Compound & Symmetry & System & Method & Result \\
\hline
CuMg2O3 & C2/m & - & r²SCAN & average Cu vibrational frequency ωav 205 cm^-1; average Mg vibrational frequency ωav 339 cm^-1; average O vibrational frequency ωav 423 cm^-1 \\
RbNdTe2 & R-3m & - & r2SCAN with spin–orbit coupling & intrinsic a-axis conductivity normalised by the relaxation time τ at 900 K 0.0038 ×10¹⁸ per Ω m s; relaxation-time-normalized electrical conductivity of the undoped crystal parallel to the c axis at 900 K 0.0012 ×10¹⁸ per Ω m s \\
Cr2HoSi2 & I4/mmm, #139 & - & r²SCAN & per cent change in a-axis length for a unit-cell volume change of 1 per cent 0.37; percentage lattice strain Δc/c at 1% volume dilatation 0.26 \\
GePN3 & P21 & at 600 K & r²SCAN & third-order force as a percentage of the second-order force for classical thermal displacements 16; four-phonon share of heat-carrying phonon scattering in per cent 7; Wigner coherence term as a percentage of total κL 1 \\
Co3(BO3)2 & Pnnm & at 300 K & r2SCAN+U & upper cut-off frequency enclosing 50% of the integrated spectral thermal conductivity κ(ω) for 100 nm grains 95 cm^-1; upper cut-off frequency enclosing 90% of the integrated spectral thermal conductivity κ(ω) for 100 nm grains 241 cm^-1 \\
Sr2GeN2 & Cmce, #64 & - & HSE06 with spin–orbit coupling & undoped Seebeck coefficient α at room temperature (scattering rate ∝ DOS) 53 uV/K; undoped Seebeck coefficient α at 600 K (scattering rate ∝ DOS) 37 uV/K; undoped Seebeck coefficient α at 900 K (scattering rate ∝ DOS) 23 uV/K \\
delafossite copper scandium oxide & R-3m, #166 & at T = 600 K & r²SCAN & median mean free path of heat-carrying phonons 25 nm; v_median of heat-carrying phonons 4.0 km/s; median relaxation time of heat-carrying phonons 7.4 ps \\
Ba3LaScS6 & R-3c & - & r2SCAN+rVV10 & volume per atom 27.2 Å^3/atom \\